DFT results

[PBE] hexagonal Ni₃Cu₅In₄ (P6₃/mmc): V/N = 14.8 Å³ per atom
[PBE] orthorhombic Mg₁₄ZnSn (Amm2): theoretical density = 2.432 g/cc, average nearest-neighbor distance = 3.115 angstrom, cell parameter a = 10.24 angstrom, b lattice parameter = 6.373 angstrom, lattice parameter c = 10.98 angstrom, mean bond length between the Sn site and its 12 nearest neighbours = 3.154 angstrom
[r²SCAN] Hf2Zr2CN3 (R-3m): cell parameter a = 3.240 angstrom, lattice parameter c = 31.75 angstrom, theoretical density = 10.24 g/cc, average nearest-neighbor distance = 2.283 angstrom
[GFN1-xTB (tight binding)] monoclinic Al₇Ga₂P₃As₆ (Cm), uniaxial strain ∥ [100]: -4.5%: V/N = 21.4 Å³ per atom
[r²SCAN] triclinic Mg₂Al₂O₅ (P-1) (remark: doubtful): mh* (harmonic average over directions) = 2.304 m_0
[PBEsol] In4Al2N3As3 (Pmm2): longest center-to-vertex distance in the As coordination polyhedron = 2.603 angstrom
[GW (G0W0@PBE)] marcasite-type RuP2 (Pnnm), +1% uniaxial strain along [100]: computed minimum direct energy gap = 1.365 eV
[LDA] cubic zirconium(IV) oxide (Fm-3m): Voigt–Reuss–Hill shear modulus = 117.0 GPa, Young's modulus (Voigt–Reuss–Hill average) = 306.6 GPa, elastic tensor component C11 = 573.5 GPa, elastic tensor component C12 = 118.2 GPa, elastic tensor component C44 = 72.30 GPa; vs measured: Young's modulus = 200 GPa (cubic, ceramic, 293 K), C11 = 410 GPa (cubic, single crystal), C12 = 110 GPa (cubic, single crystal, Y2O3-stabilised, 4-20 wt% Y2O3), C44 = 60 GPa (cubic, single crystal); ZrO2 (phase not stated): shear modulus = 95 GPa (ceramic, 298 K, dense, CaO-stabilised)
[PBEsol] monoclinic BaPbHf₂O₆ (Cm) (remark: doubtful: it relaxed to a cell whose proportions differ from the given one's by over 8%): mh* (harmonic average over directions) = 1.637 m_0
[PBEsol] Ba2ZrNbO6 (P4/mmm): DOS near EF (about ±0.2 eV) = 0.241 states/eV per atom
[PBE0@PBE] In2Ge2O7 (Fd-3m), at 3 GPa: computed energy band gap = 3.89 eV; vs measured: In2Ge2O7 (C2/m) at ambient pressure: band gap = 4.43 eV
[WC] GeBiSbSe₄, atomically thin sheet (remark: doubtful: so small a gap may close between the k-points): computed energy band gap = 0.03 eV
[PBEsol] SnGeSi4 (Imm2): cell parameter a = 3.992 angstrom, b lattice parameter = 3.998 angstrom, lattice parameter c = 16.98 angstrom, theoretical density = 3.721 g/cc, average nearest-neighbor distance = 2.421 angstrom, shortest Ge–neighbor distance in the first coordination shell = 2.413 angstrom
[PBEsol] trigonal YSc₂N₃ (P-3m1), biaxial ε∥ = -0.5%, (0001) plane: cell parameter a = 3.240 angstrom, lattice parameter c = 15.99 angstrom, theoretical density = 5.046 g/cc, average nearest-neighbor distance = 2.281 angstrom, shortest Y–neighbor distance in the first coordination shell = 2.361 angstrom, longest center-to-vertex distance in the Y coordination polyhedron = 2.361 angstrom
[PBEsol] tetragonal ordered ZnSe₀.₅S₀.₅ (P-4m2): bulk modulus = 72 GPa
[GW (G0W0@PBE)] rhombohedral MgBi₂TiO₆ (R-3): computed minimum direct energy gap = 3.742 eV